rev-vdW-DF2 run on SiH3SiHSiH3(ads) on C54-TiSi2(111) (Si-term., 15.4 F/nm² preadsorbed), 1.36 nm² cell (remark: this method missed its lab check on clean surfaces; the surface itself rearranges; the layer rearranges into a lower form than its reference; the layer has a lower arrangement that the search missed; may include a further rebuilding of the surface) finished: energy of formation from SiH4(g) and H2(g) = 0.29 eV, ΔE_ads relative to the clean surface (positive = weaker adsorption) = 1.02 eV